Calculations on BaMgCdGa₂ in #22 with DFT-PBEsol yield a formation enthalpy of -0.38 eV atom⁻¹.

With BEEF-vdW, we obtain for La₂HfRh₄Pb₃ in #115 a formation enthalpy of -0.44 eV atom⁻¹.

With DFT-r2SCAN, we obtain for Co4ZnSi3 in R3 a formation enthalpy of -0.37 eV atom⁻¹.

With DFT (LDA), we obtain for FeSiAl in #107 a formation enthalpy of -0.45 eV atom⁻¹.

With DFT-HSE06, we obtain for BaSrH₂Br₄ in #1 (P1 ordering, 67% unlike pairs) a formation enthalpy of -1.81 eV atom⁻¹.

With AM05, we obtain for Cd₅Al₂ in #15 (remark: doubtful: it includes the strain energy of another functional's geometry) a formation enthalpy of 0.12 eV atom⁻¹.

Calculations on Ca6In2O in Fm-3m with PBEsol+D3(BJ) (remark: doubtful: it includes the strain energy of another functional's geometry) yield a formation enthalpy of -0.96 eV atom⁻¹.

Calculations on CaPt₂GaSn in #129 with DFT-r2SCAN yield a formation enthalpy of -0.85 eV atom⁻¹.

With RPA@r²SCAN, we obtain for ordered K₀.₅Li₁.₅S in #166 a formation enthalpy of -1.44 eV atom⁻¹.

Calculations on AuAlS₂ in #84 with RPA@r²SCAN yield a formation enthalpy of -0.85 eV atom⁻¹.

With DFT-HSE06, we obtain for Tl2NiCl5 in I4mm a formation enthalpy of -0.94 eV atom⁻¹.

Calculations on Ti₂IrCo in #166 with MACE-MPA-0 (machine-learned potential) yield a formation enthalpy of -0.65 eV atom⁻¹.